Computed values

r²SCAN predicts that Pd4Ga3Ge [R3] has a bulk modulus B of 141 GPa.
r²SCAN+rVV10 predicts that SnSe3 [P21/m] has a G of 15 GPa and a modulus of elasticity in tension of 37 GPa.
r²SCAN gives Ni3RhAl4 [No. 123] a D_calc of 6.62 g/cm3, an E_compound − E_competing phases of 12 meV/atom, a cohesive energy of 5.01 eV per atom and a density of states at the Fermi level of 0.33 per eV per atom.
r²SCAN+U predicts that CaCr3(P2O7)2 [No. 14] has a D_calc of 3.39 g/cm3 and an E_compound − E_competing phases of 62 meV/atom.